PBEsol run on clean Ru(0001) surface, band of the rock of CH3 bonded to N (the 2nd highest in wavenumber of 3 such; one mode per cell) at the reacting site before the step NMe2* → MeN=CH2* + H* (earlier: NMe2 is adsorbed alone), 1.0 nm² cell (remark: such values missed their lab check in r2SCAN+rVV10) finished: harmonic wavenumber = 1058 cm-1
HSE06 ΔSCF on r²SCAN geometries run on ordered Hf0.5Zr0.5O2 [#7], gallium–titanium complex (Ga_{Hf}–Ti_{Hf}), polar orthorhombic phase, Hf and Zr in alternate (001) planes, charge -1, atom: Ti with 7 O at 1.80 to 2.46 Å, part of the defect (remark: such values missed their lab check, which had only other elements) finished: core-level Ti 2p binding-energy shift (relative to Ti on Hf's site at charge 0) = -0.42 eV
r²SCAN+rVV10//rev-vdW-DF2 run on the reaction AlH(CH3)2* + NiCl2* → AlH(CH3)2Cl* + NiCl* on Al-terminated NiAl(100) (remark: this method puts whole depositions too far uphill; a bond is so stretched that an adsorbate may be little more than its pieces) finished: reaction energy (each species adsorbed separately) = 0.18 eV
r²SCAN+rVV10 run on GaN(0001), with three Cl for every four top Ga atoms, ligand transfer Cl* + Hhfac → hfac* + HCl, which hands hfac to a top Ga atom (originally bonded to 3 N and 2 Cl), 1.05 nm² cell (remark: this method missed its lab check on barriers; a higher saddle may lie on the way; a lower path may exist; other bonds change too; the polar slab has an unscreened field) finished: reverse barrier (from the adsorbed products) = 0.37 eV
r²SCAN-D4/SMD//B3LYP-D4 run on H3PO4-assisted hydrolysis of the Si-O bond of Si(OH)2F-OH in aqueous solution, 3 further explicit waters, etchant at 1 mol/L, associative path (remark: this method missed its lab check) finished: Gibbs energy of the reactant complex relative to the separated reactants (25 °C) = 7.4 kJ/mol, Gibbs energy of the first transition state relative to the separated reactants (Si-O forms, 25 °C) = 30.2 kJ/mol, Gibbs energy of the first intermediate relative to the separated reactants (adduct, 25 °C) = 26.3 kJ/mol, Gibbs energy of the second intermediate relative to the separated reactants (adduct, 25 °C) = 37.5 kJ/mol, Gibbs energy of the third transition state relative to the separated reactants (H transfer, 25 °C) = 41.4 kJ/mol, Gibbs energy of the third intermediate relative to the separated reactants (adduct, 25 °C) = 26.2 kJ/mol
binary-encounter-Bethe (BEB) theory on G0W0 levels//ωB97X-D3(BJ) run on gaseous As(SMe)3, name: tris(methanethiolato)arsine (remark: not checked against measurements) finished: total electron-impact ionization cross section at 10 eV = 0.809 Å², total electron-impact ionization cross section at 12 eV = 2.72 Å², total electron-impact ionization cross section at 15 eV = 6.24 Å², total electron-impact ionization cross section at 20 eV = 12.5 Å², total electron-impact ionization cross section at 30 eV = 20.6 Å², total electron-impact ionization cross section at 50 eV = 26.0 Å²
r2SCAN run on amorphous indium gallium oxide with an atomic In:Ga ratio of 3:1, O atom (bonded to 2 In and 1 Ga; 3.63 Å from the defect) at interstitial H (charge +1; as a hydroxyl; nearest metals Ga at 2.4 Å, In at 2.6 Å, In at 2.7 Å, In at 2.9 Å and In at 3.1 Å) (remark: such values missed their lab check; a learned potential made the glass) finished: quadrupole coupling C_Q of ¹⁷O = 5.82 MHz, field-gradient asymmetry η = 0.32
r2SCAN run on S substituting for Si at the coincidence interface of Si-terminated NiSi2(111) with Ta-terminated WC-type TaN(0001), one solute atom per 0.88 nm², matched at 7:12 surface cells, rotated by 10.9°, TaN strained by -1% and -1% (remark: not checked against measurements; an idealized interface, with no sites tried inside the TaN) finished: segregation energy from a substitutional site in bulk NiSi2 (negative if bound) (most stable site) = -1.37 eV
r²SCAN ΔSCF on r²SCAN+rVV10 geometries run on clean Co(0001) surface, surface Co atom (bonded to 9 Co, and to O of the adsorbate; 0.3 Å above the adsorbate-free surface's top heavy atom) beside intact adsorbed N2O, coverage 1.19 per nm² (remark: at best metastable, as a reacted form is lower; about the mean of a spin-split line) finished: core-level Co 2p3/2 binding-energy shift (relative to the substrate's own line) = 0.03 eV, initial-state part of the Co 2p3/2 shift (relative to the substrate's own line) = 0.13 eV, final-state (screening) part of the Co 2p3/2 shift (relative to the substrate's own line) = -0.10 eV
HSE06 ΔSCF on r²SCAN+rVV10 geometries run on hydroxylated monoclinic HfO2(001), with 7.6 bridging OH per nm², B atom (bonded to 3 Cl, and to O of the surface) of intact adsorbed BCl3, coverage 0.95 per nm² (remark: not checked against measurements) finished: core-level B 1s binding-energy shift (relative to B bonded to 3 Cl in gaseous BCl3) = -2.03 eV
HSE06 (partly with r²SCAN force constants) + T-matrix and Boltzmann transport run on C [Fd-3m], Ba on C's site, charge +2, 2 unpaired electrons, no free-carrier scattering, 1e20 defects/cm³ (remark: the same calculation in r2SCAN missed its lab check on dopants that give free carriers; leaves out scattering by the defect's spin or reorientation; from a small supercell, whose images affect the defect strongly) finished: lattice thermal conductivity at 200 K = 472 W/(m K), lattice thermal conductivity at 400 K = 397 W/(m K), lattice thermal conductivity at 600 K = 371 W/(m K)
PBEsol run on otherwise H-passivated (110) surface of Si, band of the bend of SiH bonded to two Cl and Ge (the higher in wavenumber of 2 such; one mode per cell) at the reacting site after the step SiHCl3(g) → SiHCl2* + Cl* (at two bonded surface atoms (bare Ge and bare Ge)), 1.3 nm² cell (remark: the product may have lower forms) finished: harmonic wavenumber = 741 cm-1
r2SCAN run on 3C-gallium monophosphide, silicon–vacancy complex (Si_{Ga}–Va_{Ga}), charge 0, Cs symmetry, local vibrational mode: the highest of 4, mainly a stretch of P-Si (remark: the ground state's spin is unsure) finished: share of the mode's kinetic energy (on the defect's Si) = 0.58, share of the mode's kinetic energy (on a P 2.24 Å from the defect's Si) = 0.31, share of the mode's kinetic energy (on a P 2.30 Å from the defect's Si) = 0.06, angle of the motion from a ⟨111⟩ direction (for the defect's Si) = 16 degrees
HSE06 at r²SCAN's lattice run on α-aluminium oxide, carbon–carbon complex (C_{Al}–C_{Al}), charge +4, Ci symmetry, local vibrational mode: the highest of 6, shared by the defect's C and C (remark: its lab check passed, but had no case like this) finished: harmonic wavenumber = 1546 cm-1
HISS run on an O vacancy near the interface of amorphous La2O3 on amorphous SiO2, 4.0 Å into the amorphous La2O3 from interface 2, at a site bonded to 4 La (remark: one site in one model; shallow levels aren't counted; the defect moves or rebonds away from this site; a lower structure may be missing) finished: stable charge with the Fermi level at the VBM of amorphous La2O3 = 2 e, stable charge with the Fermi level at the CBM of amorphous La2O3 = -2 e
r²SCAN+rVV10 run on β-Si3N4(0001) with 6.0 NH2/nm² and 6.0 NH/nm², band of the Hf-N stretch of NH2 bonded to Hf (the lower in wavenumber of 2 such; one mode per cell) at the reacting site before the step N-HfCl(NH2)2* + NH3 → N-Hf(NH2)3* + HCl (earlier: HfCl4 binds at N-H and loses Cl as HCl, then NH3 replaces the grafted group's Cl with NH2, releasing HCl (twice)), 1.5 nm² cell (remark: not checked against measurements; less sure, as it couples to atoms that were held) finished: infrared intensity (per cell, field normal to the surface) = 2.1 km/mol
G0W0@ωB97X-D3(BJ)//ωB97X-D3(BJ) run on gaseous InMe(hfac), name: (hexafluoroacetylacetonato)(methyl)indium (remark: not checked against measurements) finished: binding energy of occupied level 7 (counted from the highest, with levels of like energy grouped) = 14.2 eV, binding energy of occupied level 8 (counted from the highest, with levels of like energy grouped) = 14.2 eV, binding energy of occupied level 9 (counted from the highest, with levels of like energy grouped) = 14.2 eV, binding energy of occupied level 10 (counted from the highest, with levels of like energy grouped) = 14.3 eV, binding energy of occupied level 11 (counted from the highest, with levels of like energy grouped) = 15.0 eV, binding energy of occupied level 12 (counted from the highest, with levels of like energy grouped) = 15.3 eV
r²SCAN+rVV10 on r²SCAN geometries run on Mo atom dissolved interstitially in amorphous Sc2O3, charge +3, Fermi level at mid-gap, mean over cells' lowest sites (remark: not checked against measurements; a learned potential made the glass) finished: solution energy (against bulk Mo) = -0.62 eV, solution energy (against a free Mo atom) = -6.61 eV
PBE0-D3(BJ)/SMD//B3LYP-D4 run on Zr(OH)3-OZr(OH)3 + 2 HF reaction (aqueous, Zr-O cleavage, ZrO2 cluster model), 3 further explicit waters, etchant at 1 mol/L, its parts already together, an alternative to the lowest path found, a path on which the metal first binds the new group (remark: this method missed its lab check; the metal has fewer neighbors than in many solids, so may react far more easily than its film; the metal may hold too few waters; ωB97M-V's barriers on metals are below measured ones; forms with a further bridge, which can be much lower, were left out) finished: Gibbs energy barrier at 25 °C (largest rise from the reactants or any minimum reached first) = 48.1 kJ/mol
ωB97X-D3(BJ) run on product complex of the gas-phase ligand exchange Ta((CH3)3CN)(N(CH3)2)3 + SiH2Cl2 → Ta((CH3)3CN)(N(CH3)2)2Cl + SiH2ClN(CH3)2, singlet finished: Si-N distance (bond that the reaction forms) = 1.83 Å, Si-N Mayer bond order (bond that the reaction forms) = 0.82
TASK on r²SCAN geometries run on In2O3 (Ia-3) with Se on 6.25% of the In sites (1.9×10²¹ cm⁻³), periodic array of neutral dopants, site beside 6 O, at the undoped r2SCAN lattice, site symmetry 1, no spin-orbit coupling (remark: not checked against measurements; another form is close in energy, and other methods may prefer it; one dopant per cell can't show mixed charge states) finished: number of free electrons per dopant = 1
r2SCAN run on HfO2/SiO2 on Si(110), Si dangling bond (backed by three Si, a centre of the Pb family) with added H near the interface, 0.6 Å into the Si from interface 4, the lower (110) face of Si against SiO2 (remark: one site in one model; a lower structure may be missing; the same calculation in HSE06 missed its lab check) finished: binding energy (positive if bound) relative to interstitial H 6.5 Å into the Si (Fermi level at the VBM of Si) = 2.14 eV, binding energy (positive if bound) relative to interstitial H 6.5 Å into the Si (Fermi level at mid-gap of Si) = 2.52 eV, binding energy (positive if bound) relative to interstitial H 6.5 Å into the Si (Fermi level at the CBM of Si) = 2.40 eV
binary-encounter-Bethe (BEB) theory on G0W0 levels//ωB97X-D3(BJ) run on gaseous Fe(CO)(NO)2, name: carbonyldinitrosyliron (remark: not checked against measurements; spin-contaminated) finished: peak total electron-impact ionization cross section = 13.3 Å², electron energy at the peak of the ionization cross section = 98 eV
harmonic transition-state theory on r²SCAN+rVV10//rev-vdW-DF2 run on reaction Ti(CH3CH(CH3)O)4* → Ti(CH3CH(CH3)O)3* + CH3CH(CH3)O* on Si-terminated C54-TiSi2(111) precovered with 8.8 Si per nm², 1.82 nm² cell (remark: the same calculation in rev-vdW-DF2 missed its lab check on clean surfaces' barriers; the search may have missed a lower arrangement of the layer; the path may rise further; only an estimate, as no saddle converged; may be too fast, as any rise to the separated fragments isn't counted) finished: log10 of the forward rate constant in s⁻¹ (200 °C) = 9.3, log10 of the forward rate constant in s⁻¹ (300 °C) = 9.8, log10 of the forward rate constant in s⁻¹ (400 °C) = 10.2, log10 of the reaction probability per collision from the gas (300 °C) = 0.0
HSE06 on r²SCAN geometries run on amorphous indium gallium oxide with an atomic In:Ga ratio of 2:1, In atom (bonded to 5 O and 1 H; to 6 O without the defect; 2.20 Å from the defect) at an O vacancy holding two H (charge 0; as two H on metals; the missing O was bonded to 2 In and 2 Ga; nearest metals Ga at 2.0 Å, Ga at 2.0 Å, In at 2.6 Å, In at 2.6 Å and Ga at 3.5 Å) (remark: such values missed their lab check, which had only other elements; a learned potential made the glass) finished: quadrupole coupling C_Q of ¹¹⁵In = -247 MHz
HSE06 on r²SCAN geometries run on amorphous gallium zinc oxide with an atomic Ga:Zn ratio of 5:1, Ga atom (bonded to 5 O; 3.26 Å from the defect) at interstitial H (charge -1; as H on metal; nearest metals Ga at 1.7 Å, Ga at 1.9 Å, Ga at 2.7 Å, Ga at 3.3 Å and Ga at 3.4 Å) (remark: such values missed their lab check; a learned potential made the glass; usually not the lowest form at this charge) finished: quadrupole coupling C_Q of ⁷¹Ga = -9.2 MHz
r2SCAN run on amorphous indium gallium oxide with an atomic In:Ga ratio of 1:1, O atom (bonded to 2 In and 1 Ga; to 3 In and 1 Ga without the defect; 3.72 Å from the defect) at interstitial H (charge +1; as a hydroxyl; nearest metals In at 2.5 Å, In at 2.6 Å, In at 2.7 Å, Ga at 2.8 Å and Ga at 2.8 Å) (remark: such values missed their lab check; a learned potential made the glass; includes a lasting rearrangement of the glass) finished: quadrupole coupling C_Q of ¹⁷O = 2.90 MHz, field-gradient asymmetry η = 0.23
TASK run on Ge dangling bond (backed by two Si and one Ge) with Sb in place of the Ge near the interface of SiO2 on relaxed Si0.5Ge0.5(001), 0.9 Å into the Si0.5Ge0.5 from interface 1 (remark: one site in one model; one charge is only metastable; the same calculation in HSE06 missed its lab check) finished: transition level above valence band of Si0.5Ge0.5 (+1/0) = -1.87 eV
ωB97M-V/SMD//B3LYP-D4 run on third transition state in the aqueous cleavage of the Si-N bond of Si(NH2)F2-N(SiH3)2 (a cluster model of silicon nitride) by H3PO4 with H3O⁺, 3 further explicit waters, etchant at 1 mol/L, its parts already together, associative path; at this point: H transfer finished: Si-N Wiberg bond order (bond to the leaving group) = 0.56, intrinsic atomic orbital charge on the central Si = 1.86 e, intrinsic atomic orbital charge on the leaving N = -1.22 e
HSE06 on r²SCAN geometries run on amorphous 2:1:2 indium-gallium-zinc oxide, Ga atom (bonded to 4 O; to 5 O without the defect; 2.10 Å from the defect) at an O vacancy (charge 0; the missing O was bonded to 2 In and 2 Ga; nearest metals In at 1.9 Å, Ga at 2.1 Å, Ga at 2.2 Å, In at 2.4 Å and Zn at 2.9 Å) (remark: such values missed their lab check; a learned potential made the glass; it may ionize in a larger cell) finished: quadrupole coupling C_Q of ⁷¹Ga = 31.7 MHz
r2SCAN run on Ti (titanium) [#194], La substituting for Ti at the I2 intrinsic stacking fault on (0001) (remark: not checked against measurements) finished: segregation energy (on the site nearest the fault plane, negative if bound) = -0.610 eV
rev-vdW-DF2 run on bare MgO(100), band of the Si-C stretch of CH3 bonded to Mg and Si (mixed with the symmetric Si-C stretch of CH3 bonded to Si; one mode per cell) at the reacting site after the step SiMe3(NMe2) → SiMe3* + NMe2*, 1.4 nm² cell (remark: such values missed their lab check in r2SCAN+rVV10; the product may have lower forms) finished: harmonic wavenumber = 583 cm-1